First-principles data

RbBeSb in P63/mmc (temperature: 300) was studied in PET-MAD, anharmonic (SCPH), static frequency at 300 K, on a structure that the potential relaxed and DFT didn't, where its static-limit frequency of the softest q = 0 optical phonon at 300 K from SCPH with a machine-learned force field equals 42 1/cm.

CaCuBr3 in R-3c (temperature: 300) was studied in PET-OMAD, anharmonic (SCPH), static frequency at 300 K (on a structure that the potential relaxed and DFT didn't), where its static-limit frequency of the softest q = 0 optical phonon at 300 K from SCPH with a machine-learned force field equals 24 1/cm.

Within PET-OMAD, anharmonic (SCPH), static frequency at 300 K (on a structure that the potential relaxed and DFT didn't), CsGeI3 in P63/mmc (temperature: 300) is found to have a static-limit frequency of the softest q = 0 optical phonon at 300 K from SCPH with a machine-learned force field of 17 1/cm.

Y$_2$GeS in I4$_1$/amd, #141 (temperature: 300) was studied in PET-OMAD, anharmonic (SCPH), static frequency at 300 K, on a structure that the potential relaxed and DFT didn't, where its static-limit frequency of the softest q = 0 optical phonon at 300 K from SCPH with a machine-learned force field equals 91 1/cm.

Na2NiF6 in R-3 (temperature: 300) was studied in PET-OMat, anharmonic (SCPH), static frequency at 300 K (on a structure that the potential relaxed and DFT didn't), where its static-limit frequency of the softest q = 0 optical phonon at 300 K from SCPH with a machine-learned force field equals 30 1/cm.

PbSn$_2$GeTe$_4$ in R3m, #160 (temperature: 300) was studied in PET-OMAD, anharmonic (SCPH), static frequency at 300 K (on a structure that the potential relaxed and DFT didn't), where its static-limit frequency of the softest q = 0 optical phonon at 300 K from SCPH with a machine-learned force field equals 42 1/cm.

Within PET-OMAD, anharmonic (SCPH), static frequency at 300 K, on a structure that the potential relaxed and DFT didn't, TiRh$_6$SiB$_3$ in P$\bar{6}$m2, #187 (temperature: 300) is found to have a static-limit frequency of the softest q = 0 optical phonon at 300 K from SCPH with a machine-learned force field of 53 1/cm.

Within PET-OMAD, anharmonic (SCPH), static frequency at 300 K (on a structure that the potential relaxed and DFT didn't), LiCaI$_3$ in C2/m, #12 (temperature: 300) is found to have a static-limit frequency of the softest q = 0 optical phonon at 300 K from SCPH with a machine-learned force field of 35 1/cm.

Within PET-OMat, anharmonic (SCPH), static frequency at 300 K, on a structure that the potential relaxed and DFT didn't, Sc<sub>2</sub>HgS<sub>4</sub> in #227 (temperature: 300) is found to have a static-limit frequency of the softest q = 0 optical phonon at 300 K from SCPH with a machine-learned force field of 51 1/cm.

Pb$_2$SnGeTe$_4$ in R$\bar{3}$m, #166 (temperature: 300) was studied in PET-OMAD, anharmonic (SCPH), static frequency at 300 K (on a structure that the potential relaxed and DFT didn't), where its static-limit frequency of the softest q = 0 optical phonon at 300 K from SCPH with a machine-learned force field equals 39 1/cm.

Within PET-OMAD, anharmonic (SCPH), static frequency at 300 K (on a structure that the potential relaxed and DFT didn't), SrSn$_4$Te$_5$ in I4/mmm, #139 (temperature: 300) is found to have a static-limit frequency of the softest q = 0 optical phonon at 300 K from SCPH with a machine-learned force field of 22 1/cm.

Cs$_2$AcIO$_6$ in Fm$\bar{3}$m, #225 (temperature: 300) was studied in PET-MAD, anharmonic (SCPH), static frequency at 300 K, on a structure that the potential relaxed and DFT didn't, where its static-limit frequency of the softest q = 0 optical phonon at 300 K from SCPH with a machine-learned force field equals 102 1/cm.

lead dibromide (PbBr$_2$) in Fm$\bar{3}$m, #225 (temperature: 300) was studied in PET-OMAD, anharmonic (SCPH), static frequency at 300 K (on a structure that the potential relaxed and DFT didn't), where its static-limit frequency of the softest q = 0 optical phonon at 300 K from SCPH with a machine-learned force field equals 49 1/cm.

Within PET-OMAD, anharmonic (SCPH), static frequency at 300 K (on a structure that the potential relaxed and DFT didn't), cesium tin triiodide (CsSnI$_3$) in Pm$\bar{3}$m, #221 (temperature: 300) is found to have a static-limit frequency of the softest q = 0 optical phonon at 300 K from SCPH with a machine-learned force field of 23 1/cm.

NaPbSb in P63mc (temperature: 300) was studied in PET-OMAD, anharmonic (SCPH), static frequency at 300 K (on a structure that the potential relaxed and DFT didn't), where its static-limit frequency of the softest q = 0 optical phonon at 300 K from SCPH with a machine-learned force field equals 25 1/cm.

Within PET-OMAD, anharmonic (SCPH), static frequency at 300 K (on a structure that the potential relaxed and DFT didn't), Cs$_2$NaBi in F$\bar{4}$3m, #216 (temperature: 300) is found to have a static-limit frequency of the softest q = 0 optical phonon at 300 K from SCPH with a machine-learned force field of 47 1/cm.